Computed values

Within r²SCAN+U shifted to the HSE06 gap, AgNiIrF6 (P-31c) is found to have a refractive index n (λ → ∞) of 1.65, an ε∞ of 2.72, a 589 nm refractive index of 1.67, a birefringence Δn at long wavelengths of 0.031, a birefringence Δn at 589 nm of 0.032 and an Abbe number Vd of 37. VZnF6 (P-1, No. 2) was studied in r²SCAN+U shifted to the HSE06 gap, where its refractive index n (λ → ∞) equals 1.61, its ε∞ equals 2.61, its 589 nm refractive index equals 1.64, its birefringence Δn at long wavelengths equals 0.036, its birefringence Δn at 589 nm equals 0.039 and its Abbe number Vd equals 33.